Calculated properties

Compound; Symmetry; System; Theory; Remark; Result
Pca2_1 Hf₀.₅Zr₀.₅O₂:(La,Gd) with 3.12% La and 3.12% Gd on the cation sublattice and 1.56% charge-compensating V_O on the O sublattice; -; fully relaxed at zero stress, one Hf₁₅Zr₁₅LaGdO₆₃ special quasirandom structure, uniform switching path that exchanges the polar and spacer layers; LDA; not checked against measurements; "switching barrier Eb 47.4 meV per formula unit; ΔE(reversed − initial), same dopant site occupancy 19.5 meV per formula unit; half the switched polarization along c 50.4 μC cm⁻²"
amorphous Ga-Zn oxide (Ga:Zn = 1:5); -; "O atom (bonded to 4 Zn; 3.99 Å from the defect) at an O vacancy (charge +2; the missing O was bonded to 4 Zn; nearest metals Zn at 2.3 Å, Zn at 2.4 Å, Zn at 2.6 Å, Zn at 3.3 Å and Zn at 3.4 Å)"; r²SCAN; "such values missed their lab check; a learned potential made the glass"; "¹⁷O quadrupolar coupling constant C_Q 0.81 MHz; η (EFG) 0.82"
HfZrO₄; Pc; Ta_Hf–N_O complex, alloy with ordered site occupancies, energetically preferred defect structure taken separately for each charge; r²SCAN; "the supercell may bias an open shell's anisotropy; not checked against measurements"; "slope of defect formation energy vs. (001) biaxial tensile strain, charge state -1, Fermi level at VBM -4 meV/%; slope of defect formation energy vs. tensile strain, uniaxial stress along [100], charge -1, Fermi level at the valence band edge 33 meV/%"
orthorhombic TiSi₂; Cmcm; Pt diffusion via vacancies, replacing titanium, paired with a titanium vacancy, with a < c < b; optB86b-vdW on r²SCAN geometries; "not checked against measurements; activation energies built on it missed their lab check"; "migration energy along [001] 3.82 eV; Em (3D), upper bound 5.81 eV; highest saddle-point energy for solute jumps, relative to the most stable solute–vacancy pair 3.82 eV"
monoclinic ZrO₂; -; V_O–Cl_O complex, charge -1, on the O site with 3 Zr at 2.05 to 2.16 Å, atom: Cl with 5 Zr at 2.43 to 3.30 Å and 8 O at 2.71 to 3.08 Å, part of the defect; r²SCAN ΔSCF; such values missed their lab check, which had only other elements; "Cl 2p core-level binding energy shift relative to substitutional Cl on the O site in charge state +1 -0.56 eV; initial-state component of the Cl 2p XPS chemical shift, referenced to chlorine substituting for oxygen in the +1 charge state -0.33 eV; final-state contribution to the Cl 2p core-level shift relative to Cl on the O site in charge state +1 -0.23 eV"
amorphous Ga-Zn-O with Ga:Zn = 1:2; -; "O atom (bonded to 4 Zn; 3.66 Å from the defect) at an O vacancy holding two H (charge +2; as one H on metal and a hydroxyl; the missing O was bonded to 1 Ga and 3 Zn; nearest metals Zn at 1.7 Å, Zn at 2.0 Å, Zn at 2.9 Å, Ga at 3.0 Å and Zn at 3.1 Å)"; HSE06 on r²SCAN geometries; "such values missed their lab check; a learned potential made the glass; includes a lasting rearrangement of the glass; the sign means little, as η is near 1"; ¹⁷O quadrupolar coupling constant C_Q 2.29 MHz
Mg on Ru's site in amorphous Ru50Ti50; -; mean over sites; RPBE on r²SCAN geometries; "not checked against measurements; a learned potential made the glass; only 2 sites gave a value; sites were chosen for an easy hop of the host's atom"; jump barrier into an adjacent ruthenium vacancy 0.29 eV
non-crystalline In–Ga–Zn oxide with [In]:[Ga]:[Zn] = 1:4:1; -; "In atom (with a share of the trapped electrons; neighbours O at 2.07, 2.10, 2.11 and 2.21 Å; nearest metal Ga at 2.61 Å; 4.79 Å from the defect) at interstitial H (charge -1; as a hydroxyl; nearest metals Ga at 2.5 Å, Ga at 2.6 Å, In at 2.8 Å, Ga at 2.8 Å and Ga at 3.6 Å)"; r²SCAN; "not checked against measurements; a learned potential made the glass; metals trap two of the electrons, and in HSE06 such forms are almost never as stable as charge +1; without the cell's charged background, about 0.2 eV higher per unit of positive charge; with the core hole its sign may differ"; "initial-state ΔBE(In 1s) vs. the In mean in the defect-free film 0.25 eV; initial-state In 1s core-level binding energy shift relative to the same atom in the defect-free structure -0.42 eV"
rutile (TiO₂); -; Pt_Ti, charge +2, spin 1, about C1 symmetry, nucleus: O with 1 Pt at 1.91 Å and 2 Ti at 2.14 to 2.16 Å, with the most spin, mean of 2 alike; HSE; -; "principal component of A(¹⁷O) with the smallest absolute value 23.3 MHz; principal component of A(¹⁷O) with the second-largest magnitude 25.3 MHz; ¹⁷O principal hyperfine coupling constant (largest in magnitude) -120 MHz; core contribution to the ¹⁷O Fermi contact term 42.1 MHz"
S diffusion within the Σ5 symmetric tilt grain boundary with (310) boundary plane and [001] tilt axis in fcc Au; -; -; GGA-PBEsol; "the same calculation in r2SCAN missed its lab check; may depend on the cell's width"; "Q along [13̄0] (formation + migration) 0.98 eV; activation energy difference relative to bulk diffusion, along the easiest direction -0.16 eV; activation energy in the easiest direction minus the bulk value, plus the segregation energy -1.12 eV"
Si(110), with one H on each top Si atom; -; "O atom (in C5H3F6O2; bonded to C, and to Si of the surface; accepting an H bond from O) of reacted hexafluoroacetylacetone (enol) (turned into C5H3F6O2 (with H from the slab, on Si)), coverage 0.80 per nm²"; HSE06 ΔSCF on r²SCAN+rVV10 geometries; "its lab check passed, but had no case like this; other products may be lower"; O 1s binding energy (referenced to the vacuum level of the adsorbate-free surface, calibrated to one measured line) 536.86 eV
non-crystalline In–Ga–Zn oxide with [In]:[Ga]:[Zn] = 2:3:1; -; "O atom (neighbours Ga at 1.87 Å (which has 4 O), Zn at 2.03 Å (4 O), In at 2.19 Å (4 O); 2.61 Å from the defect) at interstitial H (charge -1; as H on metal; nearest metals Ga at 1.6 Å, In at 1.9 Å, Ga at 2.9 Å, In at 3.3 Å and Ga at 3.4 Å)"; HSE06 ΔSCF on r²SCAN geometries; "not checked against measurements; a learned potential made the glass; usually not the lowest form at this charge; includes a lasting rearrangement of the glass; without the cell's charged background, about 0.2 eV higher per unit of positive charge"; core-electron binding energy shift ΔCEBE of O 1s from the O mean in the defect-free film -0.46 eV
HfO2; Pca21; Sc on Hf's site next to interstitial H, charge 0, C1 symmetry, local vibrational mode: the 2nd highest of 3, a bend or wag of H across its bond to O; r²SCAN; -; harmonic isotopic shift on replacing ¹⁶O with ¹⁸O at a site 0.97 Å from the defect's H -1.9 cm-1
O/Ag(100) with 0.8 O atoms nm⁻² adsorbed on the originally clean surface; -; reaction 1/2 O2(g) → O(surface), 1.33 nm² supercell; RPBE//r²SCAN+rVV10; r2SCAN+rVV10 missed its lab check; mean energy of reaction for building up this coverage from zero -0.29 eV
H interstitial near the interface of a-SiO₂ and the (2̄01) face of β-phase Ga₂O₃; -; 0.1 Å into the β-Ga2O3 from interface 2, bonded to 1 O at charge +1, bonded to 1 Ga at charge -1; HSE; "one site in one model; the H stays a proton, with its electrons on the stack's own atoms; this method missed its lab check"; isotropic hyperfine coupling constant A_iso of the 69Ga nucleus with the most spin density, charge state 0 5625.5 MHz
amorphous In-Zn-O with In:Zn = 5:1; -; O atom (bonded to 3 In and 1 Zn at 2.01 to 2.24 Å), defect-free, melt-quenched sample 5; HSE06 on r²SCAN geometries; "such values missed their lab check; a learned potential made the glass"; ¹⁷O quadrupolar coupling constant C_Q 3.19 MHz
amorphous In-Ga-O with In:Ga = 1:5; -; Ga atom (bonded to 4 O at 1.81 to 1.86 Å) (the higher in coupling of 2 such), defect-free, melt-quenched sample 8; r²SCAN; "such values missed their lab check; a learned potential made the glass"; "C_Q (e²qQ/h) of ⁷¹Ga 22.4 MHz; η (EFG) 0.60"
adlayer of CoCp on Co/Si-terminated CoSi2(110); -; supercell area of 1.62 nm²; rev-vdW-DF2; not checked against measurements; "mean formation energy per adsorbate at 0.6 per nm², against Co(s), CH₄(g) and H₂(g) 4.24 eV; mean formation energy per adsorbate at 1.2 per nm², against Co(s), CH₄(g) and H₂(g) 4.22 eV; mean formation energy per adsorbate at 1.9 per nm², against Co(s), CH₄(g) and H₂(g) 4.24 eV; mean formation energy per adsorbate at 2.5 per nm², against Co(s), CH₄(g) and H₂(g) 4.24 eV; mean formation energy per adsorbate at 3.1 per nm², against Co(s), CH₄(g) and H₂(g) 4.67 eV; mean formation energy per adsorbate at 3.7 per nm², against Co(s), CH₄(g) and H₂(g) 4.91 eV"
Si-Si bond oxidation by H₂SO₅ in water (silicon cluster model Si(SiH₃)₂F-SiH₃); -; +3 explicit H2O, [preassociated etchant] = 1 M, stepwise oxidation; ωB97M-V/C-PCM//B3LYP-D4; this method missed its lab check; "G(reactant complex) − G(separated reactants) at 25 °C 29.0 kJ/mol; relative Gibbs energy of the intermediate adduct (25 °C, separated reactants taken as zero) 108.7 kJ/mol; Gibbs free energy of TS2 (Si–O formation, Si–Si and O–O cleavage, H transfer) relative to the separated reactants at 25 °C 125.0 kJ/mol; ΔGPC relative to isolated reactants (T = 25 °C) -497.5 kJ/mol"
non-crystalline In–Ga–Zn oxide with [In]:[Ga]:[Zn] = 1:3:6; -; "O atom (bonded to 3 Zn; 3.55 Å from the defect) at interstitial H (charge -1; as a hydroxyl; nearest metals Ga at 2.3 Å, Zn at 2.3 Å, Zn at 2.6 Å, Zn at 2.7 Å and Zn at 2.8 Å)"; LAK on r²SCAN geometries; "such values missed their lab check; a learned potential made the glass; metals trap two of the electrons, and in HSE06 such forms are almost never as stable as charge +1; the sign means little, as η is near 1"; ¹⁷O quadrupolar coupling constant C_Q -2.80 MHz
aqueous conversion of [VO2(C2H5NO2)2(H2O)]⁺ (trigonal bipyramidal, singlet, ligand bound by 2 carboxyl O, protonated at amine N ×2) to [VO2(C2H5NO2)2]⁺ (tetrahedral, singlet, ligand bound by 2 carboxyl O, protonated at amine N ×2); -; "balanced by liquid water; ligand, in any protonation state: glycinate"; r²SCAN-D4/SMD//B3LYP-D4 with no outer waters; not checked against measurements; standard ΔG at 25 °C -1.4 kJ/mol
exchange reaction Al(CH₃)₂Cl(g) + GeH₄(g) → AlH(CH₃)Cl(g) + GeH₃CH₃(g); -; -; CCSD(T)//ωB97X-D3(BJ); "not checked against measurements; its basis overbinds saddles with such heavy atoms, so the barrier is probably too low"; enthalpy of the singlet transition state relative to the separated reactants at 298 K 121.6 kJ/mol
amorphous Ga-Zn-O with Ga:Zn = 2:1; -; "Zn atom (bonded to 4 O; 2.93 Å from the defect) at an O vacancy (charge +2; the missing O was bonded to 3 Ga; nearest metals Ga at 2.1 Å, Ga at 2.1 Å, Ga at 2.6 Å, Ga at 2.8 Å and Zn at 2.9 Å)"; r²SCAN; "not checked against measurements; a learned potential made the glass; without the cell's charged background, about 0.2 eV higher per unit of positive charge; with the core hole its sign may differ"; "initial-state ΔBE(Zn 1s) vs. the Zn mean in the defect-free film -0.54 eV; initial-state Zn 1s core-level binding energy shift relative to the same atom in the defect-free structure 0.05 eV"
rhombohedral CaSi₂; R3̄m; rearranged defect that started as C on the Ca site; RPBE; "not checked against measurements; a host atom left its site as it relaxed"; "formation energy relative to the most stable C site in the extreme Ca-rich limit, where a native defect has zero formation energy 3.62 eV; formation energy relative to the most stable C site in the extreme Si-rich limit, where a native defect has zero formation energy 0.24 eV; formation energy above that of the most favorable C site, for chemical potentials at the middle of their allowed range 1.93 eV"